When the band of the antisymmetric C-H stretch of CH3 bonded to Ge (2 modes per cell) at the reacting site after the step SiH3CH3(g) → SiH3* + CH3* (at neighbouring atoms of two dimers in one row (bare Ge and bare Ge)) on Si(001)-2×1 with adsorbed H on all spectator sites (cell covering 2.4 square nanometres) is calculated with rev-vdW-DF2 (remark: not checked against measurements; the product may have lower forms), the infrared intensity I⊥ (per cell, field perpendicular to the surface plane) is 0.4 km/mol. We ran HSE06 + transition-state theory with r²SCAN prefactors on hydrogen interstitial (H_i) in amorphous Ga-Zn oxide with Ga:Zn = 1:1 (N = 162 atoms, sample 6) (remark: a learned potential made the glass; the activation energy is too high, to judge by measurements) and found that its log10 of the effective defect diffusivity in cm²/s at 100 °C, Fermi level at the conduction band minimum, including trapping at charge -1 is -17.8, its log10 of the effective defect diffusivity in cm²/s at 200 °C, Fermi level at the conduction band minimum, including trapping at charge -1 is -14.5, its log10 of the effective defect diffusivity in cm²/s at 300 °C, Fermi level at the conduction band minimum, including trapping at charge -1 is -12.3 and its log10 of the effective defect diffusivity in cm²/s at 400 °C, Fermi level at the conduction band minimum, including trapping at charge -1 is -10.8. When anion fragmentation (B(CF3)3⁻ → B(CF3)2 + CF3⁻, gas phase) is calculated with ωB97M-V//ωB97X-D3(BJ) (remark: not checked against measurements), the 0 K dissociation energy is 5.24 eV. When tungsten disilicide [I4/mmm, no. 139] (C11b crystal, (110)[1-11] shear loading, hydrostatic confining pressure held at 4 GPa, other stresses relaxed, stress and strain exclude the hydrostatic preload) is calculated with RPBE, the shear stress (true) at 1.4% applied shear strain is 2.68 GPa, the shear stress (true) at 3.5% applied shear strain is 6.62 GPa, the shear stress (true) at 7% applied shear strain is 12.7 GPa, the shear stress (true) at 10.5% applied shear strain is 17.9 GPa, the shear stress (true) at 14% applied shear strain is 22.2 GPa and the shear stress (true) at 17.5% applied shear strain is 25.3 GPa. We ran r2SCAN on a Ga atom (with a share of the trapped electrons; neighbours O at 1.90, 1.93, 1.93 and 2.11 Å; nearest metal Zn at 2.52 Å; 1.67 Å from the defect) at an O vacancy (charge 0; the missing O was bonded to 1 In, 1 Ga and 2 Zn; nearest metals Zn at 1.5 Å, Ga at 1.7 Å, In at 1.9 Å, Zn at 2.6 Å and Zn at 3.6 Å) in a-InGaZnO (In:Ga:Zn = 2:1:2) (remark: not checked against measurements; a learned potential made the glass; with the core hole its sign may differ) and found that its initial-state contribution to the Ga 1s binding energy shift from the average over Ga atoms in the defect-free film is 0.29 eV and its Ga 1s BE shift (initial state only, same atom, defective minus pristine) is 0.36 eV. We ran RPBE//rev-vdW-DF2 on the reaction Ir(EtCp)(cod)* → Ir(cyclo[C(CHCH3)CHCHCHCH])(cod)* + H* on Ir(111) precovered with 7.4 O per nm² (1.61 nm² cell, cod: 1,5-cyclooctadiene) (remark: it binds differently on the clean surface) and found that its change in transition-state energy from the clean surface, with both energies relative to the gas is 0.32 eV. When the aqueous conversion of [Mn(C3H4N2)(OH)(H2O)4]⁺ (distorted octahedral, sextet, ligand bound by 1 ring N, protonated at ring N) to [Mn(C3H3N2)(H2O)5]⁺ (octahedral, sextet, ligand bound by 1 ring N) (balanced by liquid water; ligand, in any protonation state: imidazole) is calculated with LC-ωPBE-D3(BJ)/SMD//B3LYP-D4 with no outer waters (remark: not checked against measurements), the standard Gibbs energy change (ΔG°, 25 °C) is 2.3 kJ/mol. We ran HSE06 on the Hg(Al) defect in aluminum nitride (lowest formation energy configuration for each q) (remark: not checked against measurements) and found that its relaxation volume (charge state +1, electron reservoir at the VBM) is 11.2 Å3, its relaxation volume for q = +1, EF at the CBM is 18.2 Å3, its formation energy shift per percent of tensile biaxial (001) strain, q = +1, at EF = EV is -133 meV/%, its strain derivative of the defect formation energy for uniaxial stress along [100] (tensile strain positive), charge state +1, EF at the VBM, minimum over defect orientations is -95 meV/% and its max. dE_f/dε over orientations (uniaxial stress ∥ [100], tensile ε > 0, q = +1, EF = E_VBM) is -23 meV/%.